Simulation summary

Formula; Symmetry; Case; Functional; Remark; Formation energy [eV]
TaWMoN3; P3m1; neutral Ta vacancy, 24-atom cell, from the pure elements; DFT (LDA); doubtful: it includes the strain energy of another functional's geometry; 1.95
HgNa2O2; I4/mmm; neutral sodium antisite on the mercury site (Na_Hg), pure-element reservoirs, 25-atom supercell; SevenNet-l3i5+D3(BJ) (machine-learned potential); -; 0.20
Hf2ZrTiO8; Cmm2; neutral O vacancy (site 4 of 4), 24-atom cell, from the pure elements; MACE-MPA-0 (machine-learned potential); -; 5.12
InN5Sc3Y; Imm2; neutral vacant scandium site (Va_Sc) (site 3 of 3), pure-element reservoirs, 30-atom supercell; DFT (r2SCAN); doubtful: it includes the strain energy of another functional's geometry; 9.50
AlCu6Ti; Pmm2; neutral copper antisite on the aluminum site (Cu_Al), pure-element reservoirs, 32-atom supercell; MACE-MPA-0 (machine-learned potential); -; 0.92
Al2GaInO6; R3; neutral vacant oxygen site (Va_O) (3-fold site), pure-element reservoirs, 40-atom supercell; PBE+D4; doubtful: it includes the strain energy of another functional's geometry; 5.66
HfO8SiZr2; I-4; neutral oxygen self-interstitial (O_i), pure-element reservoirs, 24-atom supercell; RPBE; doubtful: it includes the strain energy of another functional's geometry; 2.99
AlInS3; P6_3/mmc; neutral vacant sulfur site (Va_S) (4-fold site), pure-element reservoirs, 30-atom supercell; MACE-MPA-0 (machine-learned potential); -; 1.72
CdSe2Zn; R3m; neutral cadmium antisite on the zinc site (Cd_Zn), biaxially strained by +2% in the (0001) plane ({111} in cubic notation), cell of 28 atoms, elemental reference states; PBE+D3; doubtful: it includes the strain energy of another functional's geometry; 0.01
Al3AsSb2; Imm2; neutral vacant antimony site (Va_Sb), pure-element reservoirs, 30-atom supercell; DFT (LDA); -; 3.35
alpha-Ti; -; neutral titanium self-interstitial (Ti_i), pure-element reservoirs, 36-atom supercell; DFT (PBE); -; 2.79
CdClHO; P6_3mc; neutral vacant cadmium site (Va_Cd), pure-element reservoirs, 32-atom supercell; RPBE; doubtful: it includes the strain energy of another functional's geometry; 5.83